First-principles data

We ran HISS on an interstitial Ag atom (Agᵢ) in beta-silicon nitride (P6₃/m) (total spin moment of 1 μB in the -2 charge state and 0 μB in the -3 charge state) (remark: one charge is never the lowest (negative U); such barriers missed their lab check, and real ones can be far lower) and found that its classical e⁻ capture barrier (CCD curve crossing, q_initial = -2) is 0.00 eV and its ΔE_b for e⁻ capture (Marcus), initial charge state -2 is 0.00 eV. When the reaction O-H* + MoO2Cl2 → O-MoO2Cl* + HCl at a full inhibitor layer of trimethoxy(propyl)silane (bound by Si(nPr)(OMe)3 + H* → SiC5H13O2* + CH4O; 1.8 per nm²) on TiN(111) capped by 1 ML O in the next-layer N positions, with one in three O bearing H (surface cell area 1.62 nm², p = 10 Pa) is calculated with transition-state theory on rev-vdW-DF2//r2SCAN+rVV10 (remark: not checked against measurements; from a constrained structure, not a true saddle; other bonds change too; the adsorbed precursor is ionized, so this holds only at about one per cell; the products lie above the transition state; with estimated vibrations), the log₁₀ of the net reaction rate per surface site (s⁻¹) at 250 °C, side reactions ignored is -0.3, the log₁₀ of the net reaction rate per surface site (s⁻¹) at 400 °C, side reactions ignored is -0.4 and the log₁₀ of the net reaction rate per surface site (s⁻¹) at 550 °C, side reactions ignored is -0.4.